According to DFT (r2SCAN), Li on B's site in Al7BN8 [Cm] (an ordered alloy) has a Q$_{Bader}$(Li), q = +4 of 0.88 e and a Q$_{Bader}$(Li), q = -2 of 0.88 e.
At the DFT (r2SCAN) level, Li at an interstitial site in α-NbO$_2$ shows a Q$_{Bader}$(Li), q = +1 of 0.88 e.
According to r2SCAN+rVV10, a top Li atom (originally bonded to 5 F) carrying 1 PEt3 on (100) facet of LiF (cell area 1.18 nm²) has a Bader charge on Li of 0.91 e, a net Bader charge of all ligands of 0.02 e, an outward displacement of the Li atom of 0.16 Å, a length of the shortest bond between Li and a surface atom of 2.01 Å and a number of surface atoms still bonded to the Li atom of 5.
According to DFT (r2SCAN), interstitial Li in InAl3P4 [P-43m] (an ordered alloy) has a Q$_{Bader}$(Li), q = +1 of 0.86 e.